Simulation summary

* Sr₃Pt (P6₃22): r2SCAN mean atomic volume 42.5 Å³/atom